First-principles data

Q: What does HSE give for a Ti-on-Ta substitution in potassium lanthanum tantalum oxide (KLa2TaO6) in #146 (sublattice concentration 1/4)?
A: The lattice constant a is 6.070 Å, the lattice constant c is 14.43 Å, the mean distance from the doped site to its 6 nearest neighbours is 1.982 Å and the change in volume per atom is -0.553 %.

Task: estimate the GGA-PBEsol result for intermetallic LaAu2GaSn in #129.
Answer: energy of formation -0.70 eV/atom

Q: What does r²SCAN give for the (010) surface of Ba2PtAs2 in C2/m (4.3 Å film)?
A: The mean distance to the nearest neighbour is 2.688 Å, the distance between the film's outermost nuclei is 2.898 Å and the shortest distance between two atoms is 2.392 Å.

Q: What does GGA-PBEsol give for the (110) surface of Mn8Si in I4/mmm (10.4 Å film) (remark: doubtful)?
A: The net moment is 0.14 μB/atom.

Q: What does mBEEF give for Ga2Al3PAs4 in #44 (remark: doubtful: it includes the strain energy of another functional's geometry)?
A: The energy of formation is -0.57 eV/atom.

Task: estimate the r²SCAN result for a neutral Si vacancy defect (site 2 of 2) in ordered Ge0.5Si0.5O2 in #47 (48-site supercell).
Answer: net spin moment of the cell 3.926 μB and largest spin moment on one atom 0.439 μB

Q: What does GGA-PBEsol give for the (100) surface of calcium nickel antimonide (CaNi4Sb2) in #136 (slab thickness = 7.5 Å)?
A: The surface energy is 1.17 J/m2.

Task: estimate the r2SCAN+D3(BJ)-ATM result for the (010) surface of barium copper bismuth sulfide (Ba2Cu2BiS5) in #12 (slab thickness = 4.0 Å).
Answer: work function 4.32 eV

Q: What does HSE give for a thin (100)-oriented layer of lead tin sulfide (Pb2SnS3) (roughly 8 Å in thickness, a {110} face of the cubic parent, outermost lead substituted with cadmium)?
A: The calculated smallest direct gap is 1.544 eV.

Task: estimate the r²SCAN result for Pd2Co2Ni2SiGe2 in #6.
Answer: energy of formation -0.31 eV/atom

Q: What does PET-OMAD-S (machine-learned potential) give for Sc6Ir5Pt in Cmmm?
A: The bulk modulus is 161 GPa.

Task: estimate the HSE result for a neutral Zr vacancy defect (site 1 of 3) in intermetallic Zr5Cu3 in #123 (32-site supercell).
Answer: density of states within about 0.4 eV of the Fermi level 0.637 states/eV per atom

Q: What does GGA-PBEsol give for Zn substituting for Cr (4-fold site) in CuCr5Se8 in I-4m2 (1 in 10)?
A: The substitution energy is -0.99 eV.

Task: estimate the r²SCAN result for a Zn-on-Nb substitution in rhombohedral perovskite KNbO3 (sublattice concentration 1/7).
Answer: lattice constant a 5.701 Å, lattice constant c 6.984 Å, mean distance from the doped site to its 6 nearest neighbours 2.101 Å and change in volume per atom 0.738 %

Task: estimate the HSE result for a Ge-on-C substitution in Al2CS in #115 (sublattice concentration 1/8) (remark: doubtful).
Answer: calculated widest gap near the Fermi level 0.499 eV

Q: What does r²SCAN give for intermetallic Mn2Ni2PdCu in #139?
A: The volume is 12.8 Å³/atom.

Task: estimate the HISS result for the (10-10) surface of cadmium zinc selenide (Cd2ZnSe3) in #157 (slab thickness = 6.3 Å).
Answer: ionization energy 6.82 eV

Q: What does r²SCAN give for the (11-20) surface of barium calcium copper silicide (BaCaCu2Si2) in #164 (slab thickness = 8.2 Å)?
A: The density of states within about 0.2 eV of the Fermi level is 0.887 states/eV per atom.

Q: What does r²SCAN give for YMn3AlGa3O12 in #148 (remark: not the ground state)?
A: The net moment is 0.60 μB/atom.

Task: estimate the r2SCAN+rVV10 result for a neutral Br vacancy defect (site 2 of 2) in scandium nickel bromide (Sc7NiBr12) in #148 (40-site supercell).
Answer: net spin moment of the cell 3 μB and largest spin moment on one atom 0.711 μB

Q: What does HISS give for a neutral Pd vacancy defect (site 2 of 3) in intermetallic Pd5Cu3 in #65 (32-site supercell)?
A: The density of states within about 0.4 eV of the Fermi level is 0.459 states/eV per atom.

Task: estimate the GGA-PBEsol result for the (110) surface of intermetallic VPt4Pd2 in #12 (slab thickness = 10.5 Å).
Answer: density of states within about 0.2 eV of the Fermi level 0.923 states/eV per atom

Task: estimate the HSE result for the (010) surface of yttrium lutetium scandium oxide (Y2LuScO6) in #14 (slab thickness = 8.2 Å).
Answer: calculated smallest direct gap 4.802 eV

Q: What does DFT-LDA give for the (10-11) surface of Ni2Se3 in R-3c (10.0 Å film)?
A: The density of states within about 0.2 eV of the Fermi level is 0.606 states/eV per atom.